Cd₃As₂ (P4̄m2, tetragonal), spin-unpolarized
functional: r2SCAN
ΔH_f: -0.12 eV atom⁻¹
measured: Cd3As2 (I41/acd): formation enthalpy = -10 kcal/mol (298 K)

As (Pm3̄m, cubic)
functional: rev-vdW-DF2
mass density: 6.16 g cm⁻³
density of states at the Fermi level: 0.434 per eV per atom
measured: As (grey α, R-3m): density = 5.778 g/cm³ (298 K)

ZnNi9O10 (P-1)
functional: r2SCAN+U
modulus of elasticity in shear: 104 GPa
modulus of elasticity in tension: 267 GPa

Zn2AlO2N (Cmc21)
functional: r2SCANh, of the electrons alone, at long wavelengths
linear birefringence: 0.016
refractive index: 1.978

(101̄2)-oriented ordered Ta₀.₅Nb₀.₅N surface (P6̄m2, hexagonal)
functional: r2SCAN
specific surface energy: 2.91 J/m²

RbGeH₃ (R3m, rhombohedral)
functional: r2SCAN+rVV10
modulus of elasticity in shear: 4 GPa
modulus of elasticity in tension: 12 GPa

Na₄Mg₂CrSiO₈ (P1, triclinic), element: Cr
functional: PBEsol+U+V (U and V by linear response)
highest PBEsol+U+V on-site magnetic moment: 1.54 μ_B

InSiS3 (P-31m)
functional: r2SCAN+rVV10
modulus of elasticity in shear: 20 GPa
modulus of elasticity in tension: 51 GPa

V₃SiN (Cmcm, orthorhombic)
functional: r2SCAN
mass density: 5.76 g cm⁻³
decomposition energy (negative if stable): 31 meV/atom
cohesive energy: 5.60 eV atom⁻¹
density of states at the Fermi level: 0.54 per eV per atom

CoNiGa₂ (Fm3̄m, cubic)
functional: r2SCAN+rVV10
bulk modulus B: 179 GPa

Zn₂AuGaTe₄ (I4̄2m, tetragonal)
functional: r2SCAN+rVV10
mass density: 6.53 g cm⁻³
cohesive energy: 2.88 eV atom⁻¹

Sb₂AsSe (Cm, monoclinic)
functional: r2SCAN+rVV10
bulk modulus B: 42 GPa

Ga₄Zr₃O₁₂ (C2/m, monoclinic)
functional: r2SCAN
net magnetization: 0.00 μB per atom

Mn2GeAs3 (Imm2)
functional: r2SCAN, at 300 K with vibrations
equilibrium volume at 300 K (r2SCAN + phonons): 23.42 Å^3/atom

KZnCrO4F (P-1)
functional: r2SCAN
r2SCAN-BTE κ_l ∥ a at 300 K: 1.76 W/m·K
r2SCAN lattice thermal conductivity κ_L in the b direction at 300 K from the phonon Boltzmann equation: 1.57 W/m·K
phonon thermal conductivity along the c axis at 300 K from r2SCAN Boltzmann transport calculations: 1.93 W/m·K
thermal-conductivity-weighted median phonon mean free path at 300 K from r2SCAN BTE calculations: 6.1 nm
isotropic average of the lattice thermal conductivity tensor at 300 K without isotopic disorder (phonon Boltzmann equation, r2SCAN meta-GGA): 1.74 W/m·K
4-phonon to total scattering rate ratio for heat-carrying modes (phonon BTE, r2SCAN, 300 K): 14.8 %

SmNi2Si2 (I4/mmm)
functional: PBEsol
remark: 4f moments left out
net magnetization: 0.00 μB per atom